We ran r²SCAN+rVV10 with HSE06 band edges on Fm-3m SrF2(111) on I-42d AgAlSe2(101), fit 2 and found that its Ev(SrF2) - Ev(AgAlSe2) is -4.43 eV and its Ec(SrF2) - Ec(AgAlSe2) is 2.33 eV. When I-42d CuGaSe2(110) on I-42d ZnGeP2(110) is calculated with r²SCAN+rVV10 with HSE06 band edges, the Ev(CuGaSe2) - Ev(ZnGeP2) is -0.00918 eV and the Ec(CuGaSe2) - Ec(ZnGeP2) is -0.513 eV. We ran r²SCAN+rVV10 with HSE06 band edges on P42/mnm TiO2(100) on P3121 GeO2(10-11) and found that its Ev(TiO2) - Ev(GeO2) is 1.30 eV and its Ec(TiO2) - Ec(GeO2) is -0.754 eV. We ran r²SCAN+rVV10 with HSE06 band edges on CaWO4(101)/LaNbO4(110) and found that its Ev(CaWO4) - Ev(LaNbO4) is -0.978 eV and its Ec(CaWO4) - Ec(LaNbO4) is -0.658 eV. We ran r²SCAN+rVV10 with HSE06 band edges on GaSb(100)/CuInTe2(001), fit 2 and found that its Ev(GaSb) - Ev(CuInTe2) is 0.104 eV and its Ec(GaSb) - Ec(CuInTe2) is -0.112 eV. We ran r²SCAN+rVV10 with HSE06 band edges on CsCl(110)/Na2Te(110) and found that its Ev(CsCl) - Ev(Na2Te) is -2.72 eV and its Ec(CsCl) - Ec(Na2Te) is 1.14 eV. When ZnRh2O4(110)/cubic CdSe(110) is calculated with r²SCAN+rVV10 with HSE06 band edges, the Ev(ZnRh2O4) - Ev(CdSe) is 0.0476 eV and the Ec(ZnRh2O4) - Ec(CdSe) is 1.59 eV. We ran r²SCAN+rVV10 with HSE06 band edges on SiO2(001) (P41212)/rhombohedral InSe(0001) and found that its Ev(SiO2) - Ev(InSe) is -3.22 eV and its Ec(SiO2) - Ec(InSe) is 3.22 eV. We ran r²SCAN+rVV10 with HSE06 band edges on BaSnO3(100)/AgGaS2(101) and found that its Ev(BaSnO3) - Ev(AgGaS2) is -1.54 eV and its Ec(BaSnO3) - Ec(AgGaS2) is -1.23 eV. When LaGaO3(110)/rhombohedral LaAlO3(0001), fit 3 is calculated with r²SCAN+rVV10 with HSE06 band edges, the Ev(LaGaO3) - Ev(LaAlO3) is 0.00917 eV and the Ec(LaGaO3) - Ec(LaAlO3) is 0.270 eV. When Pnma LaInO3(100) on Fd-3m Ge(110) is calculated with r²SCAN+rVV10 with HSE06 band edges, the Ev(LaInO3) - Ev(Ge) is -2.76 eV and the Ec(LaInO3) - Ec(Ge) is 0.916 eV. When NaCl(100)/CaO(100) is calculated with r²SCAN+rVV10 with HSE06 band edges, the Ev(NaCl) - Ev(CaO) is -1.85 eV and the Ec(NaCl) - Ec(CaO) is -0.473 eV. When InF3(01-12)/AlInP2(100) [zincblende (110)] is calculated with r²SCAN+rVV10 with HSE06 band edges, the Ev(InF3) - Ev(AlInP2) is -4.87 eV and the Ec(InF3) - Ec(AlInP2) is -0.617 eV. We ran r²SCAN+rVV10 with HSE06 band edges on LiTa3O8(110)/RbDyO2(10-14) (remark: 4f levels left out) and found that its Ev(LiTa3O8) - Ev(RbDyO2) is -2.72 eV and its Ec(LiTa3O8) - Ec(RbDyO2) is -2.85 eV. We ran r²SCAN+rVV10 with HSE06 band edges on Fd-3m ZnGa2O4(100) on P63/mmc AgAlO2(10-10) and found that its Ev(ZnGa2O4) - Ev(AgAlO2) is -2.01 eV and its Ec(ZnGa2O4) - Ec(AgAlO2) is -0.465 eV. When ZnSb2O6(100)/PbTe(100) is calculated with r²SCAN+rVV10 with HSE06 band edges, the Ev(ZnSb2O6) - Ev(PbTe) is -3.19 eV and the Ec(ZnSb2O6) - Ec(PbTe) is -0.765 eV. When MgAl2O4(110)/Pb2ZrTiO6(100) [perovskite (110)], fit 2 is calculated with r²SCAN+rVV10 with HSE06 band edges, the Ev(MgAl2O4) - Ev(Pb2ZrTiO6) is -1.18 eV. When NaBr(100)/MgSiAs2(001) is calculated with r²SCAN+rVV10 with HSE06 band edges, the Ev(NaBr) - Ev(MgSiAs2) is -3.02 eV and the Ec(NaBr) - Ec(MgSiAs2) is 0.565 eV. When GaAs(111)B/trigonal La2O3(0001) is calculated with r²SCAN+rVV10 with HSE06 band edges, the Ev(GaAs) - Ev(La2O3) is 2.57 eV and the Ec(GaAs) - Ec(La2O3) is -1.39 eV. When LuVO4(100)/SnO2(110) is calculated with r²SCAN+rVV10 with HSE06 band edges, the Ev(LuVO4) - Ev(SnO2) is -0.202 eV and the Ec(LuVO4) - Ec(SnO2) is 1.37 eV. We ran r²SCAN+rVV10 with HSE06 band edges on In2O3(110)/cubic HfO2(110) and found that its Ev(In2O3) - Ev(HfO2) is -0.626 eV and its Ec(In2O3) - Ec(HfO2) is -3.45 eV. When BaF2(110)/LiI(100) is calculated with r²SCAN+rVV10 with HSE06 band edges, the Ev(BaF2) - Ev(LiI) is -5.01 eV and the Ec(BaF2) - Ec(LiI) is -1.14 eV. When RbO(001)/MgSc2S4(110) is calculated with r²SCAN+rVV10 with HSE06 band edges, the Ev(RbO) - Ev(MgSc2S4) is 1.76 eV and the Ec(RbO) - Ec(MgSc2S4) is 2.65 eV. When Fd-3m Si(110) on Pmc21 AlGaN2(100) [wurtzite (11-20)], fit 2 is calculated with r²SCAN+rVV10 with HSE06 band edges, the Ev(Si) - Ev(AlGaN2) is 2.62 eV and the Ec(Si) - Ec(AlGaN2) is -0.651 eV.